Calculated properties

r²SCAN+rVV10 run on bare (100) face of MgO, C atom (bonded to O and 2 C, and to O of the surface) of intact adsorbed hexafluoroacetylacetone (enol), surface concentration Γ = 0.71 nm⁻² (remark: at best metastable, as a reacted form is lower; a bond of the surface opens) finished: length of the C–O bond = 1.39 Å, shortest C–C bond length = 1.50 Å, maximum bond distance r_max(C–C) = 1.54 Å, bond length between adsorbate C and surface O = 1.45 Å, height relative to the topmost heavy atom of the surface before adsorption = 1.9 Å